Simulation summary

Crystal  Symmetry  Case  Functional  Result
WTaGeSi$_3$  Amm2  -  r2SCAN meta-GGA  volume 14.4 Å³ per atom
WTaTe4  P-6m2  +3% biaxial strain in the (0001) plane  DFT-LDA  theoretical E$_{gap}$ 0.00 eV